Computed values

## wurtzite GaN (space group P63mc), F on N's site next to Li on Ga's site
HSE06 hybrid DFT results
remark: shallow levels aren't counted
maximum stable defect charge q: 1 e
minimum stable charge: 0 e